First-principles data

L12-ordered NiPt3; LDA (remark: not the ground state; doubtful: it includes the strain energy of another functional's geometry); energy of mixing from Ni and Pt in the Fm-3m structure -55.21 meV/atom
(010) RbAgHfTe3 surface (P2_1/m), 12.5 Å thick; GGA-PBEsol; electron affinity 3.74 eV
Ga2ScAs3 (Cm); GGA-PBE; volume 25.6 Å³/atom
Al2NP (R-3m); GGA-PBEsol (remark: without LO-TO splitting); highest zone-center phonon frequency 491 cm-1
GaP3O9 (Cc); GGA-PBE; volume 12.6 Å³/atom
MoW2O9 (Cmmm); r²SCAN; formation energy -2.16 eV/atom
PrSbTe (P4/nmm); MACE-MPA-0 (machine-learned potential); volume 30.7 Å³/atom
In2TeSe (R3m), isolated sheet, number of layers: 3; PBE+D4; mean electron effective mass 0.13 m_e
GeSe, substitutional P impurity at the Se site (P(Se)) in a sheet, site fraction 1/18; GGA-PBE; work function 4.69 eV
NbMoCN (P3m1), neutral C vacancy (V(C)), 36-atom host supercell; revTPSS; density of states within about 0.4 eV of the Fermi level 0.361 states/eV per atom
(10-11) 3R-CaSi2 surface (R-3m), 9.7 Å thick; r²SCAN; work function 4.01 eV
MgZnSSe (P3m1); PET-MAD-S 1.6 (machine-learned potential); volume 22.8 Å³/atom
NaSr2O6Cl (Fm-3m); r²SCAN (remark: doubtful: it includes the strain energy of another functional's geometry); formation energy -1.41 eV/atom
W2IrPt (Pmm2); GGA-PBE; lattice constant a 2.779 Å; lattice constant b 4.491 Å; lattice constant c 4.914 Å
Al5PAs4 (R3m), neutral As vacancy (V(As)) (site 1 of 4), 40-atom host supercell; LAK; largest spin moment on one atom 0.084 μB
wurtzite GaP (P63mc), (11-20) surface, 3.9 Å film; GGA-PBEsol; electron affinity 3.90 eV; vs lab value: GaP (cubic, F-43m): electron affinity 4 eV